Within RPBE//rev-vdW-DF2, the dissociation of adsorbed CH₃F into adsorbed CH₃ and F on the Hf/N-terminated HfN(100) surface (remark: a structure isn't fully relaxed) is found to have an activation barrier relative to the adsorbed reactant of 0.30 eV and an E_TS relative to the gas-phase reactant of 0.29 eV. The Zr_{Hf}-Hᵢ complex in monoclinic hafnium oxide (spin-1/2 center with charge 0 and roughly C1 symmetry) was studied in DD-PBE0 on HSE06 geometries (remark: this charge is never the stable one), where its sum of H atomic spin populations equals 0.01 electrons, its sum of Hf atomic spin populations equals 0.21 electrons, its sum of O atomic spin populations equals 0.30 electrons and its sum of Zr atomic spin populations equals 0.47 electrons. InP in P63mc (wurtzite structure, in shear on (0001) along [2-1-10], other stresses relaxed) was studied in DFT (r2SCAN), where its relative change in shear-plane spacing at 1.4% shear strain equals 0.0 %, its relative change in shear-plane spacing at 3.5% shear strain equals 0.0 %, its relative change in shear-plane spacing at 7% shear strain equals 0.0 %, its relative change in shear-plane spacing at 10.5% shear strain equals 0.0 %, its relative change in shear-plane spacing at 14% shear strain equals 0.0 % and its relative change in shear-plane spacing at 17.5% shear strain equals 0.0 %. Within ωB97X-D3(BJ), the saddle point for gas-phase formation of SiHCl₂SiCl₃ from SiCl₄ and SiHCl by insertion (along the singlet reaction coordinate) is found to have a modulus of the imaginary frequency ω‡ of 226 cm-1 and a net charge of the first reactant fragment from Hirshfeld population analysis of 0.00 e. An In atom (bonded to 6 O; to 5 O without the defect; 3.19 Å from the defect) at an O vacancy holding one H (charge +1; as H on metal; the missing O was bonded to 3 Ga; nearest metals Ga at 1.7 Å, Ga at 1.9 Å, Ga at 2.2 Å, In at 3.2 Å and Ga at 3.7 Å) in amorphous In-Ga-O with In:Ga = 1:2 was studied in HSE06 on r2SCAN geometries (remark: such values missed their lab check, which had only other elements; a learned potential made the glass; includes a lasting rearrangement of the glass; the sign means little, as η is near 1), where its ¹¹⁵In quadrupolar coupling constant C_Q equals 307 MHz. Within DFT (r2SCAN), O vacancy with added H near the amorphous SiO₂/amorphous InGaZnO₄ interface (model 2) (6.6 Å deep in a-InGaZnO₄, measured from interface 1) (remark: one site in one model; the defect moves or rebonds away from this site; a lower structure may be missing; the passivant doesn't stay bonded at the defect; an unsure charge correction; its depth differs with its charge; not checked against measurements) is found to have a passivation energy with respect to molecular H₂ for E_F at midgap of amorphous InGaZnO₄ (exothermic < 0) of -1.24 eV. Within ωB97M-V/SMD//B3LYP-D4, the splitting in aqueous solution, by the F⁻ anion with the NH₄⁺ cation, of the Si–N bond in the Si(NH₂)(OH)₂-N(SiH₃)₂ cluster used to model silicon nitride (1 M pre-complexed etchant, +3 explicit H2O, associative route) (remark: this method missed its lab check; ωB97M-V's Si-N barriers are far below those from measured etch rates) is found to have a gas-phase electronic energy component of the Gibbs free energy of activation at 25 °C of -40.9 kJ/mol, a ΔΔG‡_solv (continuum model, 25 °C) of 19.6 kJ/mol, a ΔZPE‡ at 25 °C of 14.0 kJ/mol, a thermal enthalpy contribution to the Gibbs free energy of activation at 25 °C of -1.8 kJ/mol and an entropy term (-TΔS) of the free energy barrier at 25 °C of 58.0 kJ/mol. Within DFT (r2SCAN), molybdenum at the coincidence-lattice interface of iridium (111) with the nitrogen-terminated (111) face of TiN (energetically preferred interstitial site, solute coverage of one atom per 1.02 nm², surface unit cells matched 16:13, relative rotation 13.9°, 0.8% and 0.8% strain on TiN) (remark: not checked against measurements; an idealized interface, with no sites tried inside the TiN) is found to have a solute segregation energy, referenced to a substitutional site in bulk Ir (negative values favour segregation) of -0.64 eV. Within DD-PBE0 on HSE06 geometries, the B_{Si}-B_{Si} complex in 3C-silicon carbide (3C polytype, charge -1, spin 1/2, about Cs symmetry, nucleus: Si with 4 C at 1.88 to 1.90 Å, 4.92 Å from the atom with the most spin, mean of 2 alike) is found to have a Voronoi atomic spin population ρ of 0.010 electrons. Within PBE0-D3(BJ)/SMD//B3LYP-D4, NH₄⁺-assisted cleavage by F⁻ of the Ge–Si bond in a Ge(SiH₃)₃-SiH₃ cluster representing SiGe in water (direct reaction with 1 M pre-associated etchant without forming an adduct, 3 extra explicit solvent waters) (remark: this method missed its lab check) is found to have a ΔG_RC relative to isolated reactants (T = 25 °C) of 28.1 kJ/mol, a Gibbs energy of the first transition state relative to the separated reactants (Ge-F forms, Ge-O forms and Ge-Si breaks, 25 °C) of 198.9 kJ/mol, an intermediate free energy referenced to the free reactants (bond broken, entering group bonded to the centre, 25 °C) of 193.8 kJ/mol, a Gibbs energy ΔG of transition state 2 (transfer of hydrogen) relative to the infinitely separated reactants at 25 °C of 199.0 kJ/mol and a Gibbs energy ΔG of the post-reactive complex relative to the reactants at infinite separation (25 °C) of 95.9 kJ/mol. Within rev-vdW-DF2, the band of the C-C stretch of CH bonded to two C and Ru (mixed with the bend of CH bonded to two C and Ru; the higher in wavenumber of 2 such; 2 modes per cell) at the reacting site after the step N-H* + RuCp2 → N-Ru(C5H5)* + CpH on β-Si3N4(0001) with 6.0 NH2 and 6.0 NH per nm² (1.5 nm² cell) (remark: the product may have lower forms) is found to have a mean bond distance of the stretching bonds of 1.441 Å. Within r2SCAN+rVV10, the removal of one surface atom as MgBr2(g) on initially bare (100)-oriented MgO after a surface uptake of 2.8 × 10¹⁴ HBr/cm² (simulation cell with a 1.41 nm² cross-section parallel to the surface) (remark: not checked against measurements; a rebuilt layer, which a real surface needn't reach; an upper bound) is found to have a minimum removal energy over the sites sampled, any ligands coming from the surface of 2.57 eV. H_i near the a-La₂O₃/a-SiO₂ interface (1.8 Å inside a-La₂O₃ from interface 2, coordinated by 1 O (q = +1) or 3 La (q = -1)) was studied in hybrid DFT (HSE06) (remark: one site in one model; a metastable level; the H stays a proton, with its electrons on the stack's own atoms; not converged with the cell's size; this method missed its lab check; includes rebonding), where its vertical transition level relative to the a-La₂O₃ valence band maximum, q = -1 → 0 equals -0.23 eV, its reorganization energy in the final charge state, q = -1 → 0 equals 2.04 eV and its mass-weighted structural difference between the equilibrium geometries in charge states 0 and -1 equals 23.2 amu^½ Å. Al(CH₂CHCH₂)(C₂H₅)* dissociation to Al(C₂H₅)* + CH₂CHCH₂* on Ni₂Al₃(101̄1)-Al was studied in RPBE//rev-vdW-DF2 (remark: the saddle has no imaginary mode on a rigid slab; the top lies below the separated reactants or products), where its activation barrier relative to the adsorbed reactant equals -0.01 eV. The Ge_{Zr}-N_{O} complex in monoclinic zirconia (charge 0, spin 1/2, on the O site with 3 Zr at a mean 2.09 Å, about C1 symmetry, nucleus: Zr with 6 O at 2.05 to 2.31 Å and 1 N at 2.25 Å, 2.25 Å from the atom with the most spin) was studied in hybrid DFT (HSE06) (remark: this charge is never the stable one), where its e²qQ/h (⁹¹Zr) equals -28.3 MHz, its EFG asymmetry (V_xx − V_yy)/V_zz equals 0.77, its Voronoi atomic spin population ρ equals -0.009 electrons, its integrated s spin density inside the atomic PAW sphere equals -0.003 electrons, its N_p↑ − N_p↓ in the atom's PAW sphere equals -0.001 electrons and its atomic d spin population ρ_d (PAW sphere) equals -0.009 electrons. Within ωB97X-D3(BJ), the gas-phase ligand exchange Mo(CH2CHCH2)Cp(CO)2 + Al(C2H5)3 → Mo(C2H5)Cp(CO)2 + Al(CH2CHCH2)(C2H5)2 is found to have an entropy of activation at 298 K with respect to the free reactants (singlet channel, 1 bar standard state) of -195.3 J/(mol K) and a zero-point energy correction to the activation enthalpy from separated reactants (singlet pathway) of 1.1 kJ/mol.